Simulation summary

DFT-HSE06 run on InPS2Se2 (space group C2, #5) finished: computed energy band gap = 2.91 eV
r²SCAN+SOC run on niobium tetratelluride (NbTe4) (space group P4/mcc, #124), (1 0 0) surface plane, 13.0 Å thick film finished: computed energy band gap = 0.00 eV; vs measured: bulk NbTe4 (P4/mcc): band gap = 0 eV (metallic, no gap)
DFT-r2SCAN run on Hf2MnRh (space group P4/mmm), (110) surface, 11.2 Å film finished: computed energy band gap = 0.00 eV
r²SCAN+D3(BJ) run on MoRh4Pt4 (space group I4/mmm, #139) finished: computed energy band gap = 0.00 eV
rev-vdW-DF2 run on SnWMoS6 (space group Cm, #8) finished: computed energy band gap = 0.27 eV
HSEsol run on VTeSe4 (space group C2/m, #12) finished: computed energy band gap = 0.00 eV
DFT-r2SCAN run on Ti5RhSb2 (space group I4/mcm) finished: computed energy band gap = 0.00 eV
DFT-PBEsol run on Zn2Ge2Sb3P (space group C2, #5) (remark: doubtful: the gap is so narrow that the bands may be crossed or inverted) finished: computed energy band gap = 0.12 eV
TM run on Hf2O (space group Pnnm), (001) surface, 7.9 Å film finished: computed energy band gap = 0.00 eV
N12 run on Cs2SiH6 (space group Fm-3m, #225), (1 1 0) surface plane, 11.8 Å thick film finished: computed energy band gap = 2.29 eV
DFT-HSE06 run on Ta2WB2, (100) slab, ≈12-Å-thick layer with the outermost Ta substituted by Mo, indices in the ordered crystal's lattice basis finished: computed energy band gap = 0.00 eV
HISS run on In4GaPAs4 (space group Cm), (010) surface, 6.3 Å film finished: computed energy band gap = 1.19 eV